Computed values

Calculations on Cr2Os intermetallic (Fd-3m, No. 227) with PET-OMat-S (machine-learned potential) yield a bulk modulus of 280 GPa. Calculations on the magnesium cadmium zinc selenide MgCdZnSe3 (P63mc, No. 186) (at a pressure of 3 GPa) with GW (G0W0@HSE06) yield an onset of strong absorption (10 per μm) of 4.117 eV, a reflectance at 589 nm of 16.20 %, a refractive index at 589 nm of 2.347, an extinction coefficient at 589 nm of 0.000, a refractive index at 193 nm of 2.718 and an extinction coefficient at 193 nm of 1.527. With HSEsol, we obtain for LiLuPdGe (F-43m) a calculated band gap of 0.65 eV. With HSE06, we obtain for MoPt (Pmma) (+3% biaxial strain in the (001) plane, other dimensions held) a calculated band gap of 0.00 eV. Calculations on Ta7Co intermetallic (Im-3m, No. 229) with r2SCAN+rVV10 yield a density of states within about 0.2 eV of the Fermi level of 1.002 states/eV per atom. Calculations on the lanthanum uranium oxide La6UO12 (R-3, No. 148) ((0001) plane strained biaxially by +1.5%, remaining dimensions unchanged) with r2SCAN+SOC (remark: doubtful) yield a hole mass (harmonic mean over directions) of 3.578 m_e. With r²SCAN, we obtain for Ge3Si3C8 (R3m) an energy of formation of 0.28 eV/atom. With PET-MAD-S 1.6 (machine-learned potential), we obtain for GaAl3BAs5 (R3m, No. 160) an energy of formation of -0.34 eV/atom. Calculations on ε-Fe3N (parallel magnetic moments) with WC yield a net moment of 1.47 μB/atom. In experiments on Fe3N (ε, P6322), the saturation moment per atom is 1.5 μB. With HSE06, we obtain for Tl2MnSiS4 (I-42m, No. 121) a mean electron mass of 0.30 m_e. With PBEsol, we obtain for Co2AgCu intermetallic (P4mm, No. 99) (remark: without LO-TO splitting) a top optical phonon of 284 cm-1. Calculations on Hf5AlRh4 intermetallic (P4/mmm, No. 123) with BEEF-vdW yield a density of states within about 0.2 eV of the Fermi level of 0.812 states/eV per atom. With BEEF-vdW, we obtain for MoP2 (Cmc21) (at 9 GPa) a density of states within about 0.2 eV of the Fermi level of 0.165 states/eV per atom. Calculations on Fe5CoPd2Ni2 intermetallic (P4/mmm, No. 123) (under biaxial strain of -2% in the (001) plane) with PET-OMat-S (machine-learned potential) yield a volume of 12.1 Å³/atom. Calculations on SeOI2 (Pmmn) with LDA (remark: doubtful) yield a hole mass (harmonic mean over directions) of 2.057 m_e. Calculations on YFeGa intermetallic (P4/nmm, No. 129) (under biaxial strain of -1% in the (110) plane) with PET-OMAD-S (machine-learned potential) yield a volume of 18.0 Å³/atom.